| Compound | Symmetry | System | Method | Remark | Result |
|---|---|---|---|---|---|
| Ni adatom on bare WC(0001), W-terminated | - | - | rev-vdW-DF2 | the same calculation in r2SCAN+rVV10 missed its lab check on barriers | E$_d$ (hopping, easiest direction) 0.450 eV |
| alpha-quartz GeO2 | P3121 | Al on Ge's site next to Y on Ge's site, charge -1, spin 1/2, about C1 symmetry, nucleus: Y with 4 O at 2.07 to 2.22 Å, part of the defect, 2.22 Å from the atom with the most spin | r2SCAN on HSE06 geometries | the isotropic part lacks core polarization | isotropic part of the ⁸⁹Y hyperfine tensor 7.92 MHz; anisotropic ⁸⁹Y hyperfine parameter b (A∥ = a + 2b) -1.86 MHz |
| the aqueous cleavage of the Zn-S bond of Zn(OH)(H2O)2-SH (a cluster model of ZnS) by HBr | - | 3 further explicit waters, etchant at 1 mol/L, its parts already together, direct path with no adduct | ωB97M-V/C-PCM//B3LYP-D4 | this method missed its lab check; the metal has fewer neighbors than in many solids, so may react far more easily than its film; the metal may hold too few waters; ωB97M-V's barriers on metals are below measured ones | Gibbs free energy barrier at 25 °C (largest rise from the reactants or any preceding minimum, including off-path minima) 53.4 kJ/mol; log10(k$_{Eyring}$/s⁻¹) per bond at 25 °C with 1 mol/L pre-associated etchant 3.4 |
| the reaction Rh(hfac)(CO)2* → Rh(CO)2* + hfac* on Rh(111) precovered with 5.7 NH per nm² | - | 1.57 nm² cell, hfac: hexafluoroacetylacetonate | harmonic transition-state theory on RPBE//rev-vdW-DF2 | the barrier may be too high, as the path starts above the reactants' lowest state; may be too fast, as any rise to the separated fragments isn't counted | log10 k$_{fwd}$ (s⁻¹) at 200 °C -17.9; log10 k$_{fwd}$ (s⁻¹) at 300 °C -12.4; log10 k$_{fwd}$ (s⁻¹) at 400 °C -8.5; log₁₀ of the reaction probability per gas-surface collision at 300 °C, without blocking by the layer -27.7 |
| free-standing (112) slab of tetragonal (P42/nmc) HfO$_2$ with 8 cation layers | - | indexed in a 3.6 × 3.6 × 5.2 Å basis, double-sided replacement of oxygen with NH, 3 per side per 36 Å² cell | PBEsol on r2SCAN+rVV10 geometries | not checked against measurements; the bare film is only metastable | E$_{sub}$ per O replaced by NH (referenced to the clean slab, NH$_3$ consumed, H$_2$O formed, negative if favored) 0.712 eV |
| θ-Al$_2$O$_3$ | #12 | vacancy-F pair (VO–FO), charge 0, spin 1/2, on the O site with 3 Al at a mean 1.83 Å and the O site with 3 Al at a mean 1.79 Å, about C1 symmetry, nucleus: O with 4 Al at 1.84 to 2.00 Å, 3.21 Å from the atom with the most spin | HSE06 | - | site-projected net spin of p character (PAW sphere) 0.014 electrons |
| an O vacancy holding one H in amorphous In-Sn oxide (In:Sn = 5:1) | - | mean over sites, Fermi level at the conduction band minimum, against ½O2 and ½H2 | HSE06 (relaxed in HSE06) | a learned potential made the glass; not checked against measurements | formation energy of the defect in the +1 charge state 2.48 eV |
| Ge(100)-(2×1), with one OH and one H on each dimer, and every OH on the same side of the row | - | those unreacted Ge-H bonds that were held in place (1 per cell) around the step O-H* + HfCl4 → O-HfCl3* + HCl, 1.3 nm² cell | finite-field PBEsol | not checked against measurements; the product may have lower forms; each bond is taken as a local mode | total IR intensity of their stretching modes after the reaction step (electric field normal to the surface) 11 km/mol |
| Ni(CO)$_4$ on the Al/Ni-terminated (110) surface of NiAl at an initial CH$_3$CH(CH$_2$)CH$_3$ coverage of 2.1 nm⁻² | - | surface cell area 0.94 nm² | optB88-vdW//rev-vdW-DF2 | the same calculation in rev-vdW-DF2 missed its lab check on clean surfaces; an adsorbed state may be short-lived | E$_{ad}$ (negative = bound) -1.53 eV; change in E$_{ads}$ with respect to the pristine surface (positive = less strongly bound) 0.14 eV |
| H-terminated Si$_{0.5}$Ge$_{0.5}$(100)-(2×1), one H per dimer atom, with Cl replacing H at 6.5 nm⁻² | - | recoil ejection of SiCl from the surface, outward momentum normal to the surface imparted to the entire SiCl moiety, attached via 3 Si–Ge bonds with its Si lying 2.03 Å beneath the topmost atom, 1.22 nm² simulation cell, 0 K | r²SCAN | - | pre-kick mean Si-Ge bond length to the surface 2.41 Å; d_Si–Cl (intragroup, before kick) 2.04 Å; total QTAIM charge of the group prior to recoil 0.30 e |
| amorphous ternary oxide containing gallium and zinc in a mole ratio of 5 to 1 | - | Zn atom (bonded to 4 O; 2.22 Å from the defect) at an O vacancy (charge +2; the missing O was bonded to 2 Ga and 1 Zn; nearest metals Zn at 2.2 Å, Ga at 2.4 Å, Ga at 2.9 Å, Zn at 3.3 Å and Ga at 3.3 Å) | r²SCAN | not checked against measurements; a learned potential made the glass; includes a lasting rearrangement of the glass; without the cell's charged background, about 0.2 eV higher per unit of positive charge; with the core hole its sign may differ | initial-state Zn 1s core-level binding energy shift relative to the Zn average in the defect-free film 0.21 eV; initial-state zinc 1s core-electron binding energy minus that of the same atom without the defect 0.52 eV |
| gas-phase reaction SiF(OCH$_3$)$_3$ + HF → SiF$_2$(OCH$_3$)$_2$ + CH$_3$OH | - | - | CCSD(T)//ωB97X-D3(BJ) | - | enthalpy change from reactants to products at 298 K -33.6 kJ/mol |
| O$_2$ adsorbed on fluorinated monoclinic ZrO$_2$(001) with 7.5 bridging F per nm² | - | intact molecule, surface coverage 0.93 nm^-2 | r2SCAN+rVV10 | - | adsorption-induced deformation energy of the surface 0.02 eV; deformation energy of the adsorbate 0.00 eV; interaction energy of adsorbate and substrate frozen in their adsorbed geometries -0.30 eV; nonlocal dispersion contribution to the adsorption energy -0.12 eV; adsorption-induced change in zero-point energy 0.03 eV; harmonic wavenumber of the highest-frequency adsorbate mode 1618 1/cm |
| Al$_3$Sc | #221 | random substitution of aluminum by rhodium, Al-site fraction 4%, overall site fraction 2.9/100, no phonons, direction-averaged | r2SCAN + Kubo-Greenwood on PBEsol geometries | - | residual resistivity ρ$_0$ 47.2 μΩ·cm; concentration-normalised residual resistivity of the defects 16 μΩ cm per % of sites |
| dissociation of adsorbed Pt(CH$_2$CHCH$_2$)$_2$ into adsorbed Pt(CH$_2$CHCH$_2$)(CH$_2$CHCH) and adsorbed H on the Si-terminated (011) surface of PtSi (b < a < c setting) precovered with 17.7 Pt per nm² | - | surface cell area 1.58 nm² | harmonic transition-state theory on RPBE//rev-vdW-DF2 | the surface itself rearranges; DFT didn't follow the whole path; may be too fast, as any rise to the separated fragments isn't counted | log10 k$_{fwd}$ (s⁻¹) at 200 °C -1.2; log10 k$_{fwd}$ (s⁻¹) at 300 °C 1.2; log10 k$_{fwd}$ (s⁻¹) at 400 °C 2.9 |
| Ru | #194 | Cl-F pair (both atoms off-center substitutionals on Ru sites), 96-atom supercell, d(Cl–F) = 2.42 Å, site separation 2.65 Å, no common host neighbours, Cl coordinated by 4 Ru, F by 2 Ru | r²SCAN | - | relaxation volume difference ΔΩ$_{rel}$ (pair minus sum of isolated defects) -0.2 Å³; greatest distance moved by a host atom 0.10 Å; partial charge on chlorine from Bader analysis -0.45 e; minimum Cl-Ru distance 2.33 Å; off-center displacement of Cl 0.63 Å; partial charge on fluorine from Bader analysis -0.67 e |
| TiN(001)/a-Al$_2$O$_3$/TiN(001) MIM structure with 5.2 added oxygen atoms per nm² | - | Ti atom (bonded to 5 N at 1.93 to 2.14 Å; 2.3 Å from the defect's centre; 0.3 Å into the electrode from the electrode's outer plane) at an O vacancy (2.1 Å into the amorphous Al2O3 from the electrode's outer plane) in a stack | r2SCAN ΔSCF | atoms' shifts narrowly missed their lab check; one small model of the interface; the stack has a lower, rebuilt form | Ti 2p BE shift vs. the same atom without the defect -0.76 eV |
| unsupported (100) nanosheet comprising 6 cationic layers of orthorhombic Pca21-Hf$_{0.5}$Zr$_{0.5}$O$_2$ | - | polar axis c, Hf and Zr in alternate planes, 1×2 cell, bare, doped with 1 Ta for Hf and 1 N for O per 51 Å² cell, dopants in the second cation layer at the face with the lower vacuum level before doping | PBEsol on r2SCAN+rVV10 geometries | the same calculation in r2SCAN+rVV10 missed its lab check; the doped film is only metastable; the doped film is only metastable with the dopants in the middle | dopant segregation energy referenced to the mid-film site, negative when segregation is favored -0.139 eV per Ta |
| aqueous HF$_2$⁻-mediated cleavage of Si-B in SiF$_3$-BH$_3$⁻, a cluster mimicking B-doped silicon | - | plus 3 explicit H2O, etchant conc. 1 M, proceeding associatively | PBE0-D3(BJ)/SMD//B3LYP-D4 | this method missed its lab check; continuum solvation is poor at so high a charge | maximum Gibbs energy rise from the reactants or any minimum to a later transition state at 25 °C 108.9 kJ/mol; log10(k$_{Eyring}$/s⁻¹) per bond at 25 °C with 1 mol/L etchant -6.3 |
| amorphous ternary oxide containing gallium and zinc in a mole ratio of 1 to 1 | - | O atom (bonded to 1 Ga and 2 Zn; 2.90 Å from the defect) at an O vacancy holding one H (charge +1; as H on metal; the missing O was bonded to 1 Ga and 2 Zn; nearest metals Zn at 1.7 Å, Zn at 2.0 Å, Ga at 2.9 Å, Ga at 3.0 Å and Ga at 3.4 Å) | HSE06 on r2SCAN geometries | such values missed their lab check; a learned potential made the glass | ¹⁷O quadrupolar coupling constant C_Q 5.05 MHz |
| reconstructed β-Si$_3$N$_4$(0001) surface, free of adsorbates | - | one impact of a neutral 15 eV Ar atom, perpendicular incidence, impact site 0.1 Å from the centre of the largest hollow among the top atoms, path missing N (1.7 Å below the top) by 0.24 Å and Si (1.9 Å below the top) by 1.54 Å, slab temperature 0 K, depth origin at the host's highest atom, increasing downward | r2SCAN molecular dynamics | one trajectory, not a mean | projectile kinetic energy at 84.5 fs 3.42 eV; projectile kinetic energy at 98.6 fs 3.97 eV; projectile kinetic energy at 112.6 fs 4.16 eV; projectile kinetic energy at 127.7 fs 4.24 eV; projectile kinetic energy at 141.7 fs 4.25 eV |
| N$_2$O(a) → NO(a) + N(a) on the Pt(111) facet | - | - | harmonic transition-state theory on RPBE//rev-vdW-DF2 | an earlier saddle may be higher; the reactant is unbound in this method, so this means little | log10 k$_{fwd}$ (s⁻¹) at 200 °C 5.4; log10 k$_{fwd}$ (s⁻¹) at 300 °C 6.4; log10 k$_{fwd}$ (s⁻¹) at 400 °C 7.2 |
| interstitial H in amorphous In-Zn oxide (In:Zn = 5:1) | - | 174-atom sample no. 7, Fermi level at the conduction band minimum, against ½H2 | HISS | a learned potential made the glass; the activation energy is too high, to judge by measurements | formation energy of the most stable site plus percolation barrier for migration, charge +1 -0.01 eV |
| Hf$_{0.5}$Zr$_{0.5}$O$_2$ in the tetragonal P42/nmc structure with Sc replacing 3.12% of the cations and F replacing 1.56% of the anions | - | fully relaxed, single Zr$_{16}$Hf$_{15}$ScO$_{63}$F SQS | r2SCAN+rVV10 | not checked against measurements | shortest pseudocubic lattice parameter 5.066 Å; median of the three pseudocubic lattice parameters 5.066 Å; longest cell edge in the pseudocubic setting 5.188 Å |